Calculated properties

tetragonal Li2CaI4 (P-42m, tetragonal) by GGA-PBEsol (remark: without LO-TO splitting) → highest phonon wavenumber at q = 0 (without LO–TO splitting) 315 cm-1
rhombohedral Mg2PbZnTe4 (R3m, rhombohedral), fixed Mg2HgZnTe4 cell by DFT-LDA → computed smallest direct gap 1.497 eV
monoclinic Ga4Al4NP7 (Cm, monoclinic) by GFN1-xTB (tight binding) → bulk modulus B 70 GPa
hexagonal AlBNP (P-6m2, hexagonal) by r2SCAN+D3(BJ)-ATM → volume per atom 14.9 Å³ per atom
Cd3ZnTe2Se2 (Amm2), -2.4% uniaxial strain along [001] by GGA-PBEsol → volume per atom 29.4 Å³ per atom
CdZn2O3 (I-4m2), +1.5% biaxial strain in the (001) plane by HSE06@PBE → computed bandgap energy 1.75 eV
rhombohedral ordered Mg0.75Hg0.25Se0.25Te0.75 (R3m, rhombohedral) by GGA-PBEsol → computed smallest direct gap 0.756 eV
monoclinic Pb7Bi4Se13 (C2/m, monoclinic), uniaxially strained by -0.5% along [100] by GGA-PBEsol → effective mass of electrons 0.14 m₀
cubic ZnO (F-43m, cubic) by rigid-ion Morse (force field) → total energy with respect to the P42/mnm structure -3.03 meV/atom
Ge3Si5 (Cmm2) by DFT-LDA → computed bandgap energy 0.35 eV
rhombohedral LiScF4 (R-3m, rhombohedral), fixed LiGaF4 cell by GGA-PBE → average nearest-neighbor distance 2.057 Å, ⟨d⟩ from the Sc site to its 2 NNs 1.965 Å
CaCu5-type SrCu5 by WC → electronic DOS in a window of about ±0.2 eV centered on the Fermi energy 0.448 states/eV per atom
rhombohedral GeBiSbTe4 (R3m, rhombohedral) by rVV10 → volume per atom 32.7 Å³ per atom
InGa4N5 (R3m), -3% biaxial strain in the (0001) plane by GFN1-xTB (tight binding) → strain energy Es 15.62 meV/atom, mean in-plane stress σ∥ (positive = tensile) -6.414 GPa
Cd2AsBr, 2D sheet, uniaxial ΔL/L0 = +0.8% along the in-plane direction orthogonal to a shortest lattice vector by PET-OMat-S (machine-learned potential) → strain energy Es 0.234 meV/atom, in-plane uniaxial stress (+ tensile, − compressive) 0.218 N/m
rhombohedral ordered CdS0.6Se0.4 (R3m, rhombohedral), at 4 GPa by mBJ → harmonic average of the effective mass of holes over crystal directions 0.491 m₀